Q: What does vdW-DF2 give for Pt5PdGe3 (space group Amm2, no. 38) (remark: doubtful: it includes the strain energy of another functional's geometry)?
A: The formation energy from the elements is -0.07 eV/atom.

Q: What does DFT-r2SCAN give for TiRhCo2 (space group P4/mmm, no. 123) (remark: doubtful: a missing or small moment may come from starting with too little spin, or none)?
A: The bulk elastic modulus is 240 GPa.

Task: estimate the rev-vdW-DF2 result for In2TiSe3 (space group P21/m).
Answer: formation energy from the elements -0.72 eV/atom

Task: estimate the mBEEF result for MnFeRhGe (space group F-43m, no. 216).
Answer: total magnetic moment per atom 1.03 μ_B/atom